## a-InGaZnO4 cooled at a rate of 270 × 10¹² K/s, hydroxyl's O at interstitial H (charge +1)
r2SCAN ΔSCF results
remark: a learned potential made the glass; without the cell's charged background, about 0.2 eV higher per unit of positive charge; some sites include a lasting rearrangement of the glass
core-level O 1s binding-energy shift (relative to its element's mean in the defect-free film, mean over the 5 sites where it's bonded to 1 In and 2 Zn): 1.48 eV